Computed values

Task: estimate the DFT-LDA result for (Si, Sn)-codoped t-ZrO2 (P42/nmc) with dopants on 6.25% and 6.25% of cation sites, respectively (stress-free, one quasi-random Zr28Si2Sn2O64 cell) (remark: the same calculation in r2SCAN+rVV10 missed its lab check; the monoclinic phase is strongly distorted; a more distorted form of the stress-free monoclinic phase is lower).
Answer: energy relative to the monoclinic phase -32.4 meV per formula unit